Calculated properties

Within r2SCAN+rVV10 with HSE06 band edges, the N_Se defect in arsenic selenide in Pnma (site 4c at 0.21 0.25 0.31, in the growth that favours it most) (remark: further charges may be stable; The perfect crystal gains by a distortion that a defect or a carrier set off in another calculation, so it is probably unstable at 0 K, and these numbers are for the undistorted form) is found to have a formation energy with the Fermi level at midgap of 2.38 eV.
The N_O defect in antiperovskite Na3OCl was studied in r2SCAN with HSE06 band edges, where its transition level ε(+/0) measured from the VBM equals 1.18 eV, its transition level ε(+/0) measured down from the CBM equals 2.40 eV, its transition level ε(0/-) measured from the VBM equals 2.96 eV and its transition level ε(0/-) measured down from the CBM equals 0.62 eV.
The F_O defect in K3Ge(OH)S3·H2O in P-1 (site 2i at 0.4 0.0 0.29) was studied in HSE06, where its transition level ε(+/-) measured from the VBM equals 2.57 eV and its transition level ε(+/-) measured down from the CBM equals 1.71 eV.
Within r2SCAN+rVV10 with HSE06 band edges, the Cl_S defect in high-temperature germanium(IV) sulfide (site 4e at 0.22 0.04 0.38) is found to have a 0–0 transition energy for hole capture starting from charge state 0 of 1.98 eV, a lattice relaxation energy for hole capture by the 0 charge state of 1.06 eV, a ⟨ħω⟩ (h⁺ capture, initial q = 0) of 21 meV, a Huang–Rhys factor (lower bound) for hole capture in the 0 charge state of 50.5, a classical hole capture barrier (q = 0) of 0.20 eV and a photoluminescence peak energy for radiative recombination of a valence-band hole with the defect in charge state 0 of 0.92 eV.
Within r2SCAN+rVV10, Ag2Te2O5 in Ima2 is found to have a Te–O nearest-neighbor distance of 1.85 Å and an Ag–O nearest-neighbor distance of 2.22 Å.
Cd migration by the interstitial mechanism in CdInPSe in R3m (charge: 2, path: the easiest that leads in all three directions) was studied in r2SCAN+rVV10 on a learned potential's paths, where its migration energy for three-dimensional diffusion equals 1.02 eV.
Within r2SCAN+rVV10, 1T-PtS2 in P-3m1 is found to have a cohesive energy with SOC of 4.34 eV atom⁻¹. Measurements on it find a cohesive energy of 4.25 eV per atom (heats of formation).
A substitutionally disordered alloy of Cu2.25Fe0.75Sn in P6_3/mmc was studied in r2SCAN, where its formation enthalpy equals 0.10 eV atom⁻¹.
Al2Ba3N4 in Pnna was studied in r2SCAN, where its formation enthalpy equals -1.12 eV atom⁻¹.
Within r2SCAN, the (101) surface of ZnPr2BaO5 in I4/mcm (outermost layer a half-occupied layer of O, subsurface Pr, from the bulk band edges) (remark: 4f levels left out) is found to have an electron affinity (EA) of 1.89 eV.
Within r2SCAN, the (Si_N–P_Si) defect complex in beta-silicon nitride (remark: P_Si–Si_N(0) can rearrange into a lower defect; P_Si–Si_N can rearrange into a lower defect) is found to have a pairing energy (P_Si^• + Si_N′ -> (P_Si-Si_N)^×, isolated defects minus complex) of 2.89 eV.
Within r2SCAN with HSE06 band edges, the Al_Ge defect in MgBa2Ge2O7 in P-42_1m is found to have a PL FWHM (300 K, electron capture, initial charge 0) of 0.61 eV.
Within r2SCAN, a substitutionally disordered alloy of Pt3Ge0.5Ga0.5 in I4/mcm (remark: The cell didn't keep the structure that is given, since the atoms of one kind of site moved 0.10 Å together, so its values are those of a distorted form) is found to have an average volume per atom of 15.1 Å³/atom.
F diffusing interstitially in hexagonal boron nitride (singly negative) was studied in RPA+ on r2SCAN's orbitals (remark: this method missed its lab check), where its migration energy within the (0 0 1) plane equals 0.49 eV.
The Ta_i defect in Ta2Bi4O11 in P-1 was studied in r2SCAN with HSE06 band edges (remark: further charges may be stable), where its 0–0 transition energy for hole capture starting from charge state +4 equals 2.46 eV, its lattice relaxation energy for hole capture by the +4 charge state equals 0.89 eV, its photoluminescence peak energy for radiative recombination of a valence-band hole with the defect in charge state +4 equals 1.58 eV and its luminescence band width at 300 K for capture of a hole by the defect with charge +4 equals 0.59 eV.
The (101) surface of zircon-type NbBO4 (outermost layer BO, subsurface O) was studied in r2SCAN, where its outward relaxation of surface O atoms relative to the slab center equals -0.01 Å and its outward relaxation of surface B atoms relative to the slab center equals -0.36 Å.
ScPTe in Pmmn was studied in r2SCAN+rVV10, where its NN P–P separation equals 2.57 Å, its Sc–P nearest-neighbor distance equals 2.72 Å and its Sc–Te nearest-neighbor distance equals 2.95 Å.
The V_B^× defect in Rh2NdB2C in I4/mmm (B-rich) was studied in r2SCAN, where its formation energy before relaxation equals 4.32 eV and its net magnetic moment change without the 4f contribution equals 0.0 μ_B.
Li on Sr's site in Sr2ZnP2 in Cmc21 (site 4a at 0 0.03 0) was studied in r2SCAN+rVV10 with HSE06 band edges, where its transition level ε(0/-) measured from the VBM equals 0.02 eV and its transition level ε(0/-) measured down from the CBM equals 1.52 eV.
Within r2SCAN, the (103) surface of Ti2ZrScAs2 in I4mm (outermost layer As, subsurface Zr and, on the other side, outermost layer Ti, subsurface As and Sc) is found to have a surface energy averaged over both terminations of 1.83 J/m^2 and an average isotropic surface stress (positive = tensile) of 1.5 N/m.
The V_O^× defect in Ru2Lu2O7 in Fd-3m (site 48f at 0.41 0.12 0.12, O-rich) was studied in r2SCAN, where its formation energy before relaxation equals 4.75 eV.
The (130) surface of zirconium triselenide in Cmcm (outermost layer Se, subsurface Se (out of ZrSe), Zr (out of ZrSe), Se and Se) was studied in r2SCAN+rVV10, where its surface energy equals 0.37 J/m^2.
Within r2SCAN+rVV10 with HSE06 band edges, the V_S defect in Bi2GeS4 in R-3m (site 6c at 0 0 0.13) (remark: further charges may be stable; By its imaginary polar vibration the perfect crystal would distort at 0 K, and these numbers are for the undistorted form) is found to have a transition level ε(2+/0) measured from the VBM of 1.07 eV and a transition level ε(2+/0) measured down from the CBM of 0.15 eV.
Within r2SCAN, the (10-11) surface of rocksaline MoMgN2 (outermost layer a half-occupied layer of Mg, subsurface Mo) is found to have a vacuum work function of 3.87 eV.